First-principles data

Calculations on W on Al's site in GaAl3P4 (P-43m) (an ordered alloy) with DFT-r2SCAN yield a net atomic charge of W from Bader analysis, defect charge state +2 of 1.25 e, a net atomic charge of W from Bader analysis, defect charge state +1 of 1.17 e and a net atomic charge of W from Bader analysis, defect charge state 0 of 1.03 e.

With r²SCAN+rVV10, we obtain for a W-on-Ga substitution (W_Ga) in tetragonal ordered Ga0.5Al0.5Sb (P-4m2) (an ordered alloy) a net atomic charge of W from Bader analysis, defect charge state +1 of 0.58 e.